DFT results

| formula | case | theory | remark | O K-edge peak absorption cross section (single peak) [Mb] |
|---|---|---|---|---|
| amorphous InGaZnO4 quenched at 3 K/ps | O atom (neighbours Ga at 1.88 Å (which has 4 O), Ga at 2.00 Å (3 O), Zn at 2.08 Å (4 O), Zn at 2.30 Å (4 O); 2.47 Å from the defect) at an O vacancy (charge 0; the missing O was bonded to 2 Ga and 2 Zn; nearest metals Ga at 1.5 Å, Zn at 1.8 Å, Zn at 1.9 Å, Ga at 2.4 Å and Zn at 3.5 Å), 1 eV broadening, energy scale calibrated to ZnO's measured peak | LAK with a full core hole on r²SCAN geometries | not checked against measurements; a learned potential made the glass | 1.27 |